SnCa₃F₂ (No. 63), pressurized to 0.5 GPa by GGA-PBEsol → calculated E_g 1.02 eV
C2Br3N (P21/c), at 1.5 GPa by HISS+SOC → calculated E_g 5.04 eV
Cd2Hg2ZnSe3S2 (Cm) by SCAN+rVV10 → calculated E_g 0.28 eV
ordered Si₀.₅Ge₁.₅N₂O (No. 1), (001)-plane biaxial strain: +4.5%, cell clamped out of plane by GGA-PBEsol → calculated E_g 2.41 eV
Ag₂CaSi₂ (No. 139), +2.4% (100) biaxial strain by GGA-PBEsol → calculated E_g 0.00 eV
ZrW2MoSe3S5 (Pm) by GAM → calculated E_g 0.00 eV
ZnRh₄Zr₂Y (No. 166) by DFT-LDA → calculated E_g 0.00 eV
RhThAs (No. 111) by r²SCAN → calculated E_g 0.00 eV
V₂CO (No. 194), +3.6% [0001]/[11̄00] shear strain by MS-B86bl → calculated E_g 0.00 eV
SrCF (C2/m), -1.5% biaxial strain in the (001) plane by evGW0@r2SCAN → calculated E_g 6.72 eV
SnZnCdMgS₄ (No. 82) by CAM-B3LYP → calculated E_g 4.23 eV
TiAg₂N₂ (No. 164) by HISS → calculated E_g 0.00 eV
ZrSSe (No. 186) by r2SCAN+rVV10 → calculated E_g 0.99 eV [experiment: ZrSSe (P-3m1): band gap 1.46 eV (single crystal, n-type, approximate)]
ordered In₀.₂₅Al₀.₇₅As (No. 7) by DFT-LDA → calculated E_g 1.07 eV
SnPd₅Te₂ (No. 139), +1% (001) biaxial strain by OFR2 → calculated E_g 0.00 eV
Na₆Si₂O₇ (sodium pyrosilicate) (No. 13), -1% (001) biaxial strain by GW (G0W0@r2SCAN) → calculated E_g 6.08 eV
Fe2PtNiN (P4/mmm) by v2-sregTM → calculated E_g 0.00 eV
C₉H₈ClNO₃ (No. 2), pressurized to 1.5 GPa by TASK → calculated E_g 3.63 eV
L12 Mn₃Ge by LAK → calculated E_g 0.00 eV [experiment: Mn3Ge (phase not stated): band gap 0 eV (a metal, no gap)]
kesterite ZnAg₂SiS₄ by HSE → calculated E_g 2.81 eV [experiment: ZnAg2SiS4 (Pc): optical gap 3.28 eV]
Zn₂Mn₃Y₃N₂ (No. 166) by HSE → calculated E_g 0.00 eV
α-tantalum hemicarbide, -1.5% (112̄0) biaxial strain by r²SCAN → calculated E_g 0.00 eV [experiment: unstrained Ta2C (P-3m1): band gap 0 eV (a metal, no gap)]
NiMn₄Ta₅ (No. 123), (001)-plane biaxial strain: +3%, cell clamped out of plane by r2SCAN+SOC → calculated E_g 0.00 eV
GeSb₂Se₂Te₂ (No. 166), pressurized to 2 GPa by DFT-LDA → calculated E_g 0.00 eV
HfCa₂GeO₆ (No. 87) by HSE → calculated E_g 6.19 eV
GaInO₃ (No. 36), +1% (010) biaxial strain by r2SCAN+D3(BJ) → calculated E_g 2.04 eV [experiment: unstrained GaInO3 (β-Ga2O3 type, C2/m): band gap 3.3 eV (approximate)]
ordered GeS₀.₂₅Se₀.₂₅Te₀.₅ (No. 12) by HSE06@PBE → calculated E_g 0.56 eV
CSi₅ (No. 155), (0001)-plane biaxial strain: +1%, cell clamped out of plane by vdW-DF-cx → calculated E_g 0.20 eV
Ni₂Rh₅ (No. 139), pressurized to 2 GPa by GGA-PBEsol → calculated E_g 0.00 eV
VCoSc₂O₆ (No. 146) by r2SCAN+rVV10 → calculated E_g 0.00 eV
Ta5Mn4Co (P4/mmm), at 16 GPa by TPSS → calculated E_g 0.00 eV
LN-type zinc metastannate, +3.6% [11̄00] uniaxial strain by HSE → calculated E_g 2.98 eV [experiment: unstrained ZnSnO3 (R3c): band gap 3.4 eV]